First-principles data

With harmonic transition-state theory on r²SCAN+rVV10//rev-vdW-DF2, we obtain for dissociation of adsorbed Zn(C2H5)(acac) into adsorbed Zn(C2H5) and adsorbed acetylacetonate on the (0001) surface of Co (acac: acetylacetonate) (remark: the same calculation in rev-vdW-DF2 missed its lab check on barriers; the path may not begin at the reactant's pose; no saddle, as the path falls straight to the products) a log10 of the backward rate constant in s⁻¹ (300 °C, per site at unit coverages) of 6.7 and a log10 of the reaction probability per collision from the gas (300 °C) of 0.0.
With DFT-LDA, we obtain for the perovskite compound KTaO3 ((111) film at 0% biaxial strain, space group Pm-3m) (remark: not checked against measurements) a strain energy relative to the stress-free cell of 0.0 meV per formula unit and a mean in-plane stress (positive if tensile) of 0.0 GPa.
With HSE06 hybrid DFT, we obtain for the Be-Ti pair (Be_Al–Ti_Al) in w-AlN (energetically preferred configuration in each charge state) (remark: not checked against measurements) a change in formation energy at a hydrostatic volume change of -1.5% (charge 0) of -43 meV, a change in formation energy at a hydrostatic volume change of +1.5% (charge 0) of 38 meV, a change in formation energy at -2% biaxial strain in the (001) plane (charge 0) of -47 meV, a change in formation energy at +2% biaxial strain in the (001) plane (charge 0) of -10 meV, a change in formation energy at -1% strain under uniaxial stress along [100] in the most favourable orientation (charge 0) of -8 meV and a change in formation energy at +1% strain under uniaxial stress along [100] in the most favourable orientation (charge 0) of -4 meV.
With r²SCAN+rVV10 on rescaled rev-vdW-DF2 geometries, we obtain for Hf_Al in NiAl(100) (Al termination, depth 2.9 Å) (remark: the same calculation in rev-vdW-DF2 missed its lab check on pure metals; the clean slab may be magnetic) a substitution energy (Hf taken from solid Hf, Al returned to solid Al) of 0.79 eV.
With LAK on r²SCAN geometries, we obtain for a Zn atom (bonded to 4 O; 3.23 Å from the defect) at an O vacancy (charge +2; the missing O was bonded to 3 In; nearest metals In at 2.5 Å, In at 2.6 Å, In at 3.0 Å, Zn at 3.2 Å and Zn at 3.4 Å) in amorphous mixed oxide of indium, gallium and zinc in the atomic proportions 3:1:2 (remark: such values missed their lab check; a learned potential made the glass) a quadrupole coupling C_Q of ⁶⁷Zn of 22.2 MHz.
Calculations on Pd segregated at the Σ7 (21-30)[0001] symmetric tilt grain boundary in hcp Ru (0.61 nm² per solute atom) with DFT (PBEsol) (remark: the same calculation in r2SCAN missed its lab check) yield a segregation energy from a substitutional site in bulk Ru (negative if bound) (most stable site) of -0.76 eV.
With r²SCAN on HSE06 geometries, we obtain for the N-N pair (N_O–N_O) in ordered Hf0.5Zr0.5O2 in Pc, #7 (polar orthorhombic phase, Hf and Zr in alternate (001) planes, charge +1, spin 1/2, on the O site with 1 Hf and 2 Zr at a mean 2.11 Å and the O site with 1 Hf and 2 Zr at a mean 2.11 Å, about C1 symmetry, nucleus: Hf with 6 O at 2.05 to 2.23 Å and 2 N at 2.16 to 2.90 Å, 2.16 Å from the atom with the most spin) a net spin on the atom (in its Voronoi cell) of 0.002 electrons.
With ωB97X-D3(BJ), we obtain for the gas-phase abstraction reaction of H atoms with Nb(CH3)3Cl2 to give Nb(CH2)(CH3)2Cl2 and H2 an activation entropy at 298 K and 1 bar (from separated reactants, doublet path) of -87.6 J/(mol K) and a zero-point contribution to the activation enthalpy (from separated reactants, doublet path) of -5.6 kJ/mol.
Calculations on substitutional vanadium on the Al site in corundum (Al2O3) (q = -1, S = 3/2, approximately C3 symmetry) with HSE06 hybrid DFT yield a net spin on all the Al atoms of 0.05 electrons, a net spin on all the O atoms of 0.30 electrons and a net spin on all the V atoms of 2.65 electrons.
With r2SCAN meta-GGA, we obtain for substitutional Bi on the Zr site (Bi_Zr) in monoclinic ZrO2 (total magnetic moment 1 μB for q = 0 and 0 μB for q = -1) (remark: one charge is never the lowest (negative U); such energies were too low in their lab check) a vertical emission energy if radiative (electron capture at charge 0) of 2.06 eV and a vertical photoionization energy (electron release from charge -1) of 3.63 eV.
With transition-state theory on HSE06-D3(BJ)//r²SCAN+rVV10, we obtain for the etch step *Ga + *OH + HF(g) + NH3(g) → *Ga-F + H2O(g) + NH3(g) (HF turning OH into H2O, with NH3 as the proton's relay) on GaAs(110), with one OH on each top Ga and one H on each top As (1.35 nm² cell) (remark: not checked against measurements; a lower path may exist; the products lie above the transition state; the surface is metastable, as it has a lower form) a log10 of the rate constant of crossing the barrier in s⁻¹ (from the adsorbed state, 25 °C) of 7.3, a log10 of the rate constant of crossing the barrier in s⁻¹ (from the adsorbed state, 250 °C) of 9.2 and a log10 of the rate constant of crossing the barrier in s⁻¹ (from the adsorbed state, 600 °C) of 10.3.
With r²SCAN+rVV10//rev-vdW-DF2, we obtain for the reaction Al(C2H5)(acac)* → Al(C2H5)* + acac* on Al/Ru-terminated RuAl(110) (acac: acetylacetonate) (remark: the same calculation in rev-vdW-DF2 missed its lab check; DFT didn't follow the whole path; the slab's lower magnetic state isn't used) an activation barrier from the adsorbed reactant of 0.98 eV.
Calculations on wz-ZnS (stress-free, uniform polarization reversal through the layered hexagonal structure) with DFT-LDA yield a spontaneous polarization (half the charge switched along c) of 66.1 μC/cm².
With CCSD(T) with measured sublimation enthalpies and rev-vdW-DF2's formation energy of the solid, we obtain for the reaction Sc(Me-amd)Cp2(g) + 3/2 SiH3N(CH3)2(g) → ScSi(s) + 27/4 C2H4(g) + 7/2 HCN(g) + 1/2 SiH4(g) (Me-amd: N,N'-dimethylacetamidinate) a reaction enthalpy at 298 K of 8.76 eV.
Calculations on a surface Rh atom (bonded to 9 Rh, and to C of the adsorbate; 0.1 Å above the adsorbate-free surface's top heavy atom; one of 2 alike) beside the adsorbed product of the step Cu(acac)2 → Cu(acac)* + acac* on uncovered (111) face of rhodium (adsorption density 1.01 nm⁻²) with PBEsol ΔSCF on r²SCAN+rVV10 geometries (remark: its lab check passed, but had no case like this; the product may have lower forms) yield a core-level Rh 3d5/2 binding energy (from the Fermi level, calibrated to one measured line) of 306.95 eV and a core-level Rh 3d5/2 binding-energy shift (relative to the substrate's own line) of -0.27 eV.
Calculations on a single Na adatom on TiN(111), with a full layer of O in the places of the next N with transition-state theory on RPBE with r²SCAN+rVV10's prefactor (remark: the same calculation in r2SCAN+rVV10 missed its lab check on barriers; an idealized termination) yield a rate per path of hopping in the easiest direction (25 °C) of 3.2e+10 s⁻¹ and a rate per path of hopping in the easiest direction (100 °C) of 8.3e+10 s⁻¹.
With HSE06 hybrid DFT, we obtain for the Nb-F pair (Nb_Hf–F_i) in monoclinic HfO2 in P2_1/c, #14 (charge +1, spin 1/2, about C1 symmetry, nucleus: Hf with 7 O at 2.06 to 2.22 Å, 2.18 Å from the atom with the most spin) (remark: the isotropic part lacks core polarization) an isotropic ¹⁷⁷Hf hyperfine coupling a of -16.7 MHz and an axial ¹⁷⁷Hf hyperfine coupling b (A∥ = a + 2b) of -0.72 MHz.
Calculations on the reaction AlH3(N(CH3)3)* → AlH2(N(CH3)3)* + H* on Al-terminated Al3Ta(110) precovered with 5.7 I per nm² (in-plane cell area 1.4 nm²) with r²SCAN+rVV10//rev-vdW-DF2 (remark: the same calculation in rev-vdW-DF2 missed its lab check on clean surfaces' barriers; the layer rearranges into a higher form than its reference, and a lower one may exist; any barrier to entering the layer is left out) yield an energy of the transition state relative to the gas-phase reactant of -1.37 eV.
Calculations on the gas-phase oxidative addition Mo(CH2CHCHCH2)2 + SiH4 → MoH(CH2CHCHCH2)2(SiH3) with ωB97M-V//ωB97X-D3(BJ) (remark: this method missed its lab check on transition metals' reaction enthalpies; the bond is only partly broken in the product) yield a reaction enthalpy at 298 K of -144.2 kJ/mol, a Gibbs energy of reaction at 100 °C and 1 bar of -79.1 kJ/mol, a Gibbs energy of reaction at 200 °C and 1 bar of -61.8 kJ/mol, a Gibbs energy of reaction at 300 °C and 1 bar of -44.7 kJ/mol and a Gibbs energy of reaction at 400 °C and 1 bar of -27.8 kJ/mol.
Calculations on P on Si's site near the interface of SiO2 on Si(001) (7.8 Å into the Si from interface 1) with HISS (remark: one site in one model; shallow levels aren't counted) yield a stable charge across the gap of Si of 1 e.
With harmonic transition-state theory on r²SCAN+rVV10//rev-vdW-DF2, we obtain for the reaction Mo(C6H6)2* → Mo(cyclo[CCHCHCHCHCH])(C6H6)* + H* on Si-terminated tetragonal MoSi2(112) precovered with 4.8 H per nm² (in-plane cell area 1.65 nm²) (remark: the same calculation in rev-vdW-DF2 missed its lab check on clean surfaces' barriers; the surface itself rearranges; may be too fast, as any rise to the separated fragments isn't counted) a log10 of the forward rate constant in s⁻¹ (200 °C) of -0.5, a log10 of the forward rate constant in s⁻¹ (300 °C) of 1.7 and a log10 of the forward rate constant in s⁻¹ (400 °C) of 3.3.
With r²SCAN on r²SCAN+rVV10 geometries, we obtain for a C atom (bonded to O and Mo; one of 4 alike) of intact adsorbed Mo(CO)6 on clean (0001) surface of hexagonal La2O3 (adsorption density 0.83 nm⁻²) (remark: a bond of the surface opens) a Bader charge of C (ground state) of 0.84 e and a range of the initial-state C 1s shifts over the like atoms (highest less lowest) of 0.36 eV.
Calculations on the band of the bend of OH bonded to Sn (mixed with the bend of OH bonded to Si; one mode per cell) at the reacting site after the step Sn-O-H* + HfCl4 → Sn-O-HfCl3* + HCl (earlier: SnCl4 binds at O-H and loses Cl as HCl, then H2O replaces the grafted group's Cl with OH, releasing HCl (three times)) on alpha-cristobalite SiO2 (101) surface carrying 4.9 × 10¹⁴ single silanols/cm² (in-plane cell area of 1.6 nm²) with r²SCAN+rVV10 (remark: not checked against measurements; the product may have lower forms) yield an infrared intensity (per cell, field normal to the surface) of 11 km/mol.
Calculations on the aqueous cleavage of the Si-O bond of Si(SiH3)3-OH (a cluster model of silicon) by OH⁻ (3 further explicit waters, etchant at 1 mol/L, associative path) with DLPNO-CCSD(T)/CBS//B3LYP-D4 plus ωB97M-V/SMD solvation (remark: this method missed its lab check; the change with temperature is unreliable) yield a log10 of the Eyring rate per bond in s⁻¹ (80 °C, 1 mol/L of etchant) of 3.1.